First-principles data

r2SCAN+rVV10 gives complex of Co_W and a nearby H adatom in unsupported monolayer 2H-WSe2 (remark: not checked against measurements) a binding energy of the complex for neutral defects (energy released on pairing) of 2.08 eV. r2SCAN+rVV10 gives the Cl_Se + V_Se pair on opposite faces of a free-standing 2H-MoSe2 monolayer (remark: not checked against measurements) a binding energy of the complex for neutral defects (energy released on pairing) of 0.70 eV. r2SCAN+rVV10 predicts that Hf on Mo's site beside an adatom of H in free-standing monolayer 2H-MoTe2 (remark: the same atoms are lower as another defect; not checked against measurements) has a binding energy of the complex for neutral defects (energy released on pairing) of 1.11 eV. DFT-HSE06 predicts that complex of Co_Mo and a nearby H adatom in unsupported monolayer 2H-MoS2 (remark: not checked against measurements) has a binding energy of the complex for neutral defects (energy released on pairing) of 2.03 eV.